DFT results

Calculations on a (11-20) slab of Pb4SSe2Te in R3m (thickness t = 10.8 Å) with DFT-PBEsol yield a γ_surf of 0.44 J/m².
Calculations on a (010) slab of TiNb2Mo3 in Amm2 (thickness t = 11.4 Å) with PET-MAD-S 1.6 (machine-learned potential) yield a γ_surf of 2.55 J/m².
Calculations on M-gadolinium orthoniobate with HSEsol yield a mh* (harmonic average over directions) of 1.552 mₑ and a maximum spin magnetic moment on a single atom of 6.880 μ_B.
Calculations on the (001) surface of RbNaCdO2 in C2/c (9.6 Å film) with r2SCAN+D3(BJ)-ATM yield a γ_surf of 0.65 J/m².
Calculations on Sc2PSb in C2/m with optB88-vdW yield an electronic DOS in a window of about ±0.4 eV centered on the Fermi energy of 0.264 states/eV per atom.
With DFT-r2SCAN, we obtain for a Sb_Ge center (site 3 of 3) in La2Pt3AgGe4 in C222 (substitution level 1/12) an energy of substitution of -0.29 eV.
Calculations on Ti4Ga2Sn5Ge in Cm with MACE-MPA-0 (machine-learned potential) yield an arithmetic mean of the Voigt and Reuss shear moduli of 58.96 GPa, a polycrystalline Young's modulus (Hill) of 148.0 GPa, a maximum phonon frequency at Γ (simulation cell) of 238.6 cm-1, a formation energy referenced to the Amm2 phases of Ti2GaGe3 and Ti2GaSn3 of 14.30 meV/atom, a Poisson's ratio (Voigt–Reuss–Hill average) of 0.255 and a polycrystalline longitudinal sound velocity of 4.960 km/s.
With r2SCAN+rVV10, we obtain for Sn2Ge3SeTe4 in R3m a mh* (harmonic average over directions) of 0.393 mₑ.
With DFT-r2SCAN, we obtain for the (110) surface of V3Rh2Pt in P4/mmm (5.7 Å film) an electronic DOS in a window of about ±0.2 eV centered on the Fermi energy of 1.136 states/eV per atom.
Calculations on a (100) slab of Hf2TiGa2 in P4/mbm (thickness t = 10.4 Å) with DFT-PBEsol yield a γ_surf of 2.38 J/m².
Calculations on Co3Pt2Al in P4/mmm with DFT-PBEsol yield a net magnetic moment μ of 0.69 μB/atom.
With DFT-r2SCAN, we obtain for a (001) slab of TaW2Mo8 in C2/m (thickness t = 17.8 Å) a γ_surf of 3.50 J/m².
Calculations on a V_Hf⁰ center in HfTiMoNi in F-43m (simulation box of 32 atoms) with r2SCAN+rVV10 yield an electronic DOS in a window of about ±0.4 eV centered on the Fermi energy of 0.735 states/eV per atom.
Calculations on LiBa2AlS4 in P2_1/m with DFT-PBEsol yield a formation energy of -1.77 eV per atom.
Calculations on a V_Sc⁰ center (next to 12 Sc) in Sc7In in Fm-3m (supercell of 32 atoms, under scandium-rich conditions) with DFT-r2SCAN yield a defect formation energy of 2.42 eV.
With DFT-r2SCAN, we obtain for a Cd_Ca center in inverse perovskite Ca3TlN (substitution level 1/24) (remark: doubtful) an electronic DOS in a window of about ±0.4 eV centered on the Fermi energy of 0.615 states/eV per atom.
With DFT (LDA), we obtain for BaSrCoVO6 in F-43m (remark: doubtful: the gap is so narrow that the bands may be crossed or inverted) a calculated electronic band gap of 0.07 eV.
With BEEF-vdW, we obtain for Al2GeTe in I-42d a C33 of 77.59 GPa, a C44 of 36.26 GPa, a Poisson's ratio (Voigt–Reuss–Hill average) of 0.251, a polycrystalline longitudinal sound velocity of 4.770 km/s, an isotropic aggregate VS of 2.751 km/s and a Debye temperature (elastic) of 300.3 K.
With r2SCAN+SOC, we obtain for W substituting for Ta in La2TaIr3Si4 in P-4m2 (1 in 4) (remark: doubtful: it includes the strain energy of another functional's geometry) an energy of substitution of 0.92 eV.
Calculations on a neutral Ag-on-V antisite in AgCu3V4O12 in Im-3 (40-atom cell, from the pure elements) with DFT-PBEsol yield a defect formation energy of 7.80 eV.
Calculations on an Ag_Au center in LaAuZn2Ge in I4mm (substitution level 1/5) with DFT-HSE06 yield an electronic DOS in a window of about ±0.4 eV centered on the Fermi energy of 0.316 states/eV per atom.
Calculations on a Lu_Pt center in A15 Ti3Pt (substitution level 1/8) with rev-vdW-DF2 yield an electronic DOS in a window of about ±0.4 eV centered on the Fermi energy of 1.251 states/eV per atom.
With DFT-PBEsol, we obtain for a Cd_Al center in orthorhombic gadolinium orthoaluminate (25% Cd-doped) a maximum spin magnetic moment on a single atom of 6.855 μ_B.
With DFT-r2SCAN, we obtain for a Mn_Cu center in SrCuF4 in I4/mcm (substitution level 1/4) a lattice constant a of 5.658 angstrom, a length of lattice vector c of 10.72 angstrom, an average distance from the dopant site to its 4 nearest neighbors of 2.047 angstrom and a relative variation of the volume per atom of 1.111 %.